NV⁻ in 3C-SiC at (+1, +1, 0)% strain, 2.4% ¹³C and 1.05% ²⁹Si by r2SCAN hyperfine tensors => number of nuclear memories per center 0.478